Simulation summary

With harmonic transition-state theory on optB88-vdW//rev-vdW-DF2, we obtain for (CH3)2NNH2* → CH3N(CH2)NH2* + H* on Mo(110) precovered with 8.0 Cl/nm² (cell cross-section 1.12 nm^2) (remark: the same calculation in rev-vdW-DF2 missed its lab check on clean surfaces' barriers; the barrier may be too high, as the path starts above the reactants' lowest state; may be too fast, as any rise to the separated fragments isn't counted) a log10(reaction probability per collision from the gas) at 300 °C, site blocking by the layer ignored of -10.6.
Calculations on an Al atom (bonded to 5 O at 1.85 to 1.93 Å; 2.3 Å from the defect's centre; 0.7 Å into the amorphous Al2O3 from the interface) at an O vacancy (charge 0; 0.4 Å into the amorphous Al2O3 from the interface) in a stack of Al2O3 on In3GaZn2O8 (both amorphous) with HSE06 ΔSCF (remark: atoms' shifts narrowly missed their lab check; one small model of the interface; the frozen core made Al's shifts 12% off in test molecules) yield an Al 2p CLS vs. the same atom with the defect absent of 0.08 eV.
With harmonic transition-state theory on r2SCAN+rVV10//rev-vdW-DF2, we obtain for Ru(CH2CHCHCH2)(CO)3* → Ru(CH2CHCHCH)(CO)3* + H* on Ru(0001) precovered with 10.1 O/nm² (cell cross-section 1.59 nm^2) (remark: the same calculation in rev-vdW-DF2 missed its lab check on clean surfaces' barriers; a ligand is bound by another atom than usual; may be too fast, as any rise to the separated fragments isn't counted) a log10 k_fwd (s⁻¹) at 200 °C of 3.6, a log10 k_fwd (s⁻¹) at 300 °C of 5.2 and a log10 k_fwd (s⁻¹) at 400 °C of 6.4.
With PW6B95-D3(BJ)//ωB97X-D3(BJ), we obtain for the pre-reactive complex for gas-phase ligand exchange between ScH2Br and BH3 to form ScH3 and BH2Br (spin multiplicity 1) (remark: not checked against measurements) a ΔH_298 with respect to the isolated reactants of -257.8 kJ mol⁻¹.
With rev-vdW-DF2, we obtain for an ordered monolayer of the amine C8H19N (R-NH2 → RNH2*, R = octyl) on bare WC(0001), ending in W (packing density 5.47 molecules/nm², 2 per supercell) (remark: this kind of calculation missed its lab check; such changes were mostly too negative) a work function shift relative to the uncoated surface of -3.06 eV.
Calculations on the gas-phase ligand exchange Rh(Me-amd)(CO)2 + SiH3N(CH3)2 → Rh(N(CH3)2)(CO)2 + SiH3N(C(CH3)(NCH3))(CH3) (Me-amd: N,N'-dimethylacetamidinate) with ωB97X-D3(BJ) yield a d(Rh–N) of the new bond in the first product of 1.91 Å, a Mayer's bond order for the new rhodium-nitrogen bond in the first-listed product of 0.80, a partial atomic charge (Hirshfeld) on Rh in product 1 of 0.22 e, a Si–N internuclear separation for the new bond in the second-listed product of 1.76 Å, a MBO(Si–N) for the new bond in the second product of 1.14 and a Hirshfeld atomic charge of Si in the second reaction product of 0.32 e.
With PBEsol on HSE06 geometries, we obtain for N on O's site with added H (charge 0; 1.0 Å into the amorphous InGa3Zn2O8 from the interface; nearest its centre are H at 0.5 Å, N at 0.5 Å and Ga at 2.1 Å) in a stack of amorphous Al2O3 on amorphous InGa3Zn2O8 (remark: atoms' shifts narrowly missed their lab check; one small model of the interface) a defect-induced initial-state ΔEB(Ga 2p) for one atom at a distance of 2.1 Å from the defect center of -0.07 eV, a defect-induced initial-state ΔEB(Zn 2p) for one atom at a distance of 2.1 Å from the defect center of 0.03 eV, a defect-induced initial-state ΔEB(Al 2p) for one atom at a distance of 2.1 Å from the defect center of -0.01 eV, a defect-induced initial-state ΔEB(O 1s) for one atom at a distance of 2.5 Å from the defect center of 0.07 eV, a mean initial-state O 1s core-level shift (CLS) in binding energy due to the defect for 2 atoms at 2.8 Å from its centre of -0.07 eV and a defect-induced initial-state ΔEB(O 1s) for one atom at a distance of 3.0 Å from the defect center of 0.00 eV.
With r2SCAN+rVV10, we obtain for an F atom (bonded to Ge of the surface; accepting an H bond from F) of reacted F2 (split into HF (with H from the slab, with no bond to the surface) and F (on Ge)) on Ge(100)-(2×1), with one H on each dimer atom (coverage 0.78 per nm²) (remark: other products may be lower) a bond length between adsorbate F and surface Ge of 1.81 Å, a r(H···A) as hydrogen-bond acceptor from F–H of 1.60 Å and a height above the topmost non-hydrogen atom of the adsorbate-free surface of 1.5 Å.
Calculations on aluminum on the gallium site neighboring zinc on the gallium site in monoclinic Ga2O3 (charge +1, spin 1, on the Ga site with 4 O at a mean 1.84 Å and the Ga site with 6 O at a mean 2.00 Å, about C1 symmetry, nucleus: O with 3 Ga at 1.86 to 2.01 Å, 2.41 Å from the atom with the most spin) with HSE06 yield a PAW-sphere p spin population of the atom of 0.187 electrons.
With r2SCAN on HSE06 geometries, we obtain for phosphorus on the silicon site neighboring a vacant silicon site in 3C-SiC (space group F-43m, cubic) (3C polytype, charge 0, spin 3/2, about Cs symmetry, nucleus: Si with 4 C at 1.83 to 1.92 Å, 4.91 Å from the atom with the most spin, mean of 2 alike) (remark: the isotropic part lacks core polarization) an isotropic part of the ²⁹Si hyperfine tensor of 9.95 MHz and an anisotropic ²⁹Si hyperfine constant b (A∥ = a + 2b) of -0.17 MHz.
Calculations on lanthanum on the hafnium site neighboring a vacant oxygen site in HfZrO4 (space group Pc, monoclinic) (polar orthorhombic phase, Hf and Zr in alternate (001) planes, charge -1, on the O site with 2 Hf at 2.04 to 2.13 Å and 1 Zr at 2.17 Å, atom: Zr with 6 O at 2.06 to 2.30 Å, 2.2 Å from the defect) with HSE06 ΔSCF on r2SCAN geometries (remark: such values missed their lab check, which had only other elements) yield a ΔBE(Zr 3d) vs. defect-free bulk of -1.68 eV.
Calculations on a lone Re ad-atom directly on GaN(10-10), with no layer in between with HSE06+D3(BJ)//r2SCAN+rVV10 (remark: the same calculation in r2SCAN+rVV10 missed its lab check on metal adatoms; the adatom is metastable, as it's lower once it enters or rearranges the surface) yield an adatom binding energy relative to the free atom (negative = bound) of -2.859 eV.